{"compound": "monoclinic Sc2TiP3", "space_group": "C2/m", "method": "r2SCAN", "remark": "metallic, and in good metals electrons carry most of the heat", "K/G": 1.50, "longitudinal sound velocity vL [km/s]": 7.73, "shear sound velocity [km/s]": 4.59, "average sound speed v_avg [km/s]": 5.09, "θ_Debye [K]": 583, "glass limit of κ_lat [W m-1 K-1]": 1.4}